1. Co$_{4}$Ni in I4/m, (110) surface plane, 3.9 Å film: DFT (PBEsol) specific surface energy 3.08 J m⁻²
2. InAl3P3As in Cm, (010) surface, 7.9 Å film: DFT (PBEsol) specific surface energy 0.85 J m⁻²
3. AgNiO2 in C2/m, (100) surface, 15.6 Å film: DFT (PBEsol) (remark: doubtful) specific surface energy 0.33 J m⁻²
4. NbW$_{3}$Mo$_{2}$ in Imma, (010) surface plane, 9.5 Å film: r2SCAN meta-GGA specific surface energy 3.92 J m⁻²
5. TaMoN in Cm, (010) surface plane, 7.3 Å film: HSE06 hybrid DFT (remark: doubtful: it includes the strain energy of another functional's geometry) specific surface energy 2.86 J m⁻²
6. Y$_{2}$ScIn$_{2}$ in P4/mbm, (100) surface plane, 11.7 Å film: BEEF-vdW (remark: doubtful: it includes the strain energy of another functional's geometry) specific surface energy 1.28 J m⁻²
7. Te in Pm-3m, (001) surface, 9.5 Å film: DFT-LDA specific surface energy 0.30 J m⁻²
8. ZrCr$_{6}$Ge$_{6}$ in P6/mmm, (10$\bar{1}$1) surface plane, 3.8 Å film: r2SCAN+rVV10 (remark: doubtful: it includes the strain energy of another functional's geometry) specific surface energy 1.80 J m⁻²
9. CoPt$_{2}$Ni$_{2}$ in R3m, (11$\bar{2}$0) surface plane, 5.3 Å film: MACE-MPA-0 (machine-learned potential) specific surface energy 2.06 J m⁻²
10. Y6CuSe3S2 in C2/m, (010) surface, 17.8 Å film: r2SCAN meta-GGA specific surface energy 1.00 J m⁻²
11. MnCo in Pmma, (100) surface plane, 11.6 Å film: LDA (VWN) (remark: doubtful: it includes the strain energy of another functional's geometry) specific surface energy 3.49 J m⁻²
12. YScAuAg in F$\bar{4}$3m, (110) surface plane, 9.8 Å film: r2SCAN+D3(BJ)-ATM specific surface energy 1.25 J m⁻²
13. PtPd$_{5}$ in C2/m, (010) surface plane, 8.2 Å film: DFT (PBEsol) specific surface energy 1.99 J m⁻²
14. NbV$_{4}$Pt$_{5}$ in P4/mmm, (101) surface plane, 10.7 Å film: SOGGA (remark: doubtful: it includes the strain energy of another functional's geometry) specific surface energy 3.09 J m⁻²
15. Zr$_{2}$NbIn in P4/mmm, (110) surface plane, 5.0 Å film: r2SCAN+D3(BJ) specific surface energy 1.92 J m⁻²
16. YbVO$_{4}$ in I4$_{1}$/amd, (110) surface plane, 7.4 Å film: DFT (PBEsol) specific surface energy 0.76 J m⁻²